Simulation summary

Formula  Symmetry  Method  Remark  Heat of formation [eV per atom]
NbPtZn  P-6m2  revTPSS  -  -0.49
Ni2CuSb  Fm-3m  r2SCAN  -  -0.06
Gd3Te2Se  P-3m1  PET-OMat-S (machine-learned potential)  not the ground state  -1.57
Pt5InGe  P4/mmm  HSE06  doubtful: it includes the strain energy of another functional's geometry  -0.57
AlB2-type YB2  P6/mmm  RPA@r2SCAN  -  -0.65
YSc4  I4/mmm  MACE-MPA-0 (machine-learned potential)  -  0.06
Cd2Sn2BiAs3  C2  r2SCAN+rVV10  -  -0.10
HfTa2V3C6  P4/mmm  optPBE-vdW  -  -0.58
Ag2GaBSe4  I-4  PBEsol  -  -0.24
KTlGeCl6  F-43m  LDA+SOC  -  -1.32
VCrIr3Ni3  P-6m2  optB88-vdW  doubtful: it includes the strain energy of another functional's geometry  -0.24
Sc3AlIr4  Im-3m  PET-OMAD-S (machine-learned potential)  -  -0.98
ordered In0.25Ga0.75P0.5As0.5  R3m  PET-MAD-S 1.6 (machine-learned potential)  -  -0.41
K2TeO4  I4/mmm  PBEsol  -  -1.49
CaMg3H4P4  P2  PBEsol  -  -0.41
BaZnSnSi2  I-4m2  PET-MAD-S 1.6 (machine-learned potential)  -  -0.18
Li3CrMo2O6  C2/m  SOGGA11  not the ground state; doubtful  -1.68
Ti2NbAu  Fm-3m  r2SCAN  -  -0.25
TlAlF4  P4/mmm  BEEF-vdW  -  -3.12
Zn4P2IBr  I-4  r2SCAN  -  -0.56
Hf2MoAg  Fm-3m  PET-OMAD-S (machine-learned potential)  -  -0.05
Sc4Al3InO12  P-1  r2SCAN  -  -3.33
RbTlGeCl5Br  Imm2  PBEsol+SOC  doubtful: it includes the strain energy of another functional's geometry  -1.15
TaTiMo2P4  Amm2  PET-OMat-S (machine-learned potential)  -  -0.82